First-principles data

Formula	System	Theory	Remark	ETS − E(separated reactants) [eV]	Surface reaction barrier starting from the adsorbed state [eV]
OH-terminated amorphous SiO₂ (4.1 OH nm⁻²)	reaction [C2H3O2]* + Mo(NMe2)4 → NMe2* + [C2H3O2]Mo(NMe2)3 (Mo(NMe2)4 = tetrakis(dimethylamido)molybdenum) at a full inhibitor layer of acetic acid (bound by AcOH + OH* → C2H3O2* + H2O; 3.4 per nm²), 1.45 nm² cell	r2SCAN+rVV10	not checked against measurements; an unconfirmed saddle; one patch of a glass that a learned potential made; the slab has a lower form	-0.15	0.60